DFT results

According to r²SCAN, Co2Be6B [P-62m] has a mass density of 4.10 g/cm^3, an energy relative to the most stable decomposition products of 246 meV/atom, a crystal binding energy relative to isolated atoms of 4.25 eV per atom and a DOS at the Fermi level of 0.30 per eV per atom.
At the r²SCAN level, the (10-11) surface of Sc2WB6 [P63/mmc] shows a γ_surf of 3.0 J/m².
According to HSE, Pr3HfAs2F7 [P-3m1] (remark: 4f levels left out) has a computed min. direct gap of 1.35 eV.
According to r²SCAN, SmNiBN [P4/nmm] has a r2SCAN square-wire resistivity ρ (w = 8 nm, T = 300 K) of 37.1 μΩ·cm.
At the r²SCAN level, CdIn [R-3m] shows a formation energy per atom of 0.0 eV per atom.
At the HSEsol level, MgTe2 [Pbca] shows a formation energy per atom of -0.7 eV per atom.
According to Boltzmann equation in the hybrid HSE06, CuSnF6 [P-1] (remark: without scattering by spins) has a max-to-min anisotropy ratio of the phonon thermal conductivity at 300 K from HSE06 BTE calculations of 2.11, a LTC in the most thermally resistive direction at 300 K from the phonon Boltzmann equation at the HSE06 level of 1.75 W/(m·K) and an average lattice thermal conductivity at 300 K (HSE06) of 2.8 W/(m·K).
According to r²SCAN, Ca7Sn2Bi2 [R-3m] has a mass density of 3.97 g/cm^3, an energy relative to the most stable decomposition products of 22 meV/atom and a crystal binding energy relative to isolated atoms of 3.21 eV per atom.
According to r2SCAN+U, Lu7BiMo4O24 [C2] has a mass density of 8.22 g/cm^3 and an energy relative to the most stable decomposition products of 14 meV/atom.
At the DD-r2SCANH level, antifluorite Na2O shows a computed bandgap energy of 5.3 eV.
At the r²SCAN level, Hf4NiPt3 [Pmm2] shows a formation energy per atom of -1.0 eV per atom.
At the r²SCAN level, KBaIn2Nb4O12 [R-3m] shows a cell volume per atom of 13 Å³ per atom.